## trigonal Au3AgIn intermetallic [P3m1]
MACE-MPA-0 (machine-learned potential) results
elastic stiffness c11: 92.00 GPa
elastic stiffness c12: 86.50 GPa
elastic stiffness c13: 59.99 GPa
elastic stiffness c33: 129.6 GPa
elastic stiffness c44: 9.00 GPa